Calculated properties

We ran r2SCAN with spin–orbit coupling on holes in RhAsTe (P213) (remark: The undoped crystal's own electrons and holes change the coefficient by 10 μV/K or more up to 10¹⁸ per cm³ at 600 K and up to 10¹⁹ at 900 K, and the second set's often at heavier doping and lower temperature too. Those values hang on the gap, and on giving electrons and holes the same relaxation time. r2SCAN usually makes a gap too narrow. HSE06 gives these bands a gap of 0.96 eV) and found that its Seebeck coefficient (1e+18 cm⁻³ doping, 300 K) is 521 μV/K, its Seebeck coefficient (1e+19 cm⁻³ doping, 300 K) is 327 μV/K, its Seebeck coefficient (1e+20 cm⁻³ doping, 300 K) is 160 μV/K and its Seebeck coefficient (1e+21 cm⁻³ doping, 300 K) is 51 μV/K. We ran r2SCAN with spin–orbit coupling on positive charge carriers (holes) in cadmium oxide (Pm-3m, No. 221) (remark: The undoped crystal's own electrons and holes change the coefficient by 10 μV/K or more up to 10²¹ per cm³ at 300 K, up to 10²¹ at 600 K and up to 10²¹ at 900 K, and the second set's often at heavier doping and lower temperature too. Those values hang on the overlap, and on giving electrons and holes the same relaxation time. r2SCAN can close a real gap. HSE06 gives these bands no gap) and found that its Seebeck coefficient (1e+18 cm⁻³ doping, 300 K) is 13 μV/K, its Seebeck coefficient (1e+19 cm⁻³ doping, 300 K) is 14 μV/K, its Seebeck coefficient (1e+20 cm⁻³ doping, 300 K) is 22 μV/K and its Seebeck coefficient (1e+21 cm⁻³ doping, 300 K) is 58 μV/K. We ran HSE06 with spin–orbit coupling on positive charge carriers (holes) in α-PbO2-type zinc fluoride and found that its Seebeck coefficient (1e+18 cm⁻³ doping, 300 K) is 869 μV/K, its Seebeck coefficient (1e+19 cm⁻³ doping, 300 K) is 671 μV/K, its Seebeck coefficient (1e+20 cm⁻³ doping, 300 K) is 473 μV/K and its Seebeck coefficient (1e+21 cm⁻³ doping, 300 K) is 276 μV/K. When positive charge carriers (holes) in α-tin is calculated with r2SCAN with spin–orbit coupling (remark: The undoped crystal's own electrons and holes change the coefficient by 10 μV/K or more up to 10¹⁹ per cm³ at 300 K, up to 10²⁰ at 600 K and up to 10²⁰ at 900 K, and the second set's often at heavier doping and lower temperature too. Those values, of which some even have their sign reversed, hang on the overlap, and on giving electrons and holes the same relaxation time. r2SCAN can close a real gap. HSE06 gives these bands no gap), the Seebeck coefficient (1e+18 cm⁻³ doping, 300 K) is -67 μV/K, the Seebeck coefficient (1e+19 cm⁻³ doping, 300 K) is -60 μV/K and the Seebeck coefficient (1e+20 cm⁻³ doping, 300 K) is 45 μV/K. When positive charge carriers (holes) in La2BiInO7 (Imma, No. 74) is calculated with r2SCAN with spin–orbit coupling, the Seebeck coefficient (1e+18 cm⁻³ doping, 300 K) is 550 μV/K, the Seebeck coefficient (1e+19 cm⁻³ doping, 300 K) is 353 μV/K, the Seebeck coefficient (1e+20 cm⁻³ doping, 300 K) is 172 μV/K and the Seebeck coefficient (1e+21 cm⁻³ doping, 300 K) is 55 μV/K. When positive charge carriers (holes) in Sr6YGa(BO3)6 (R-3, No. 148) is calculated with r2SCAN with spin–orbit coupling (remark: The holes are so heavy that they may hop rather than move in bands, which the calculation assumes), the Seebeck coefficient (1e+18 cm⁻³ doping, 300 K) is 816 μV/K, the Seebeck coefficient (1e+19 cm⁻³ doping, 300 K) is 618 μV/K, the Seebeck coefficient (1e+20 cm⁻³ doping, 300 K) is 419 μV/K and the Seebeck coefficient (1e+21 cm⁻³ doping, 300 K) is 223 μV/K. We ran r2SCAN with spin–orbit coupling on positive charge carriers (holes) in scandium niobate (Pnc2, No. 30) (remark: The holes are so heavy that they may hop rather than move in bands, which the calculation assumes) and found that its Seebeck coefficient (1e+18 cm⁻³ doping, 300 K) is 766 μV/K, its Seebeck coefficient (1e+19 cm⁻³ doping, 300 K) is 568 μV/K, its Seebeck coefficient (1e+20 cm⁻³ doping, 300 K) is 370 μV/K and its Seebeck coefficient (1e+21 cm⁻³ doping, 300 K) is 178 μV/K. When positive charge carriers (holes) in As2Te3O11 (P-1, No. 2) is calculated with r2SCAN with spin–orbit coupling, the Seebeck coefficient (1e+18 cm⁻³ doping, 300 K) is 640 μV/K, the Seebeck coefficient (1e+19 cm⁻³ doping, 300 K) is 442 μV/K, the Seebeck coefficient (1e+20 cm⁻³ doping, 300 K) is 249 μV/K and the Seebeck coefficient (1e+21 cm⁻³ doping, 300 K) is 94 μV/K.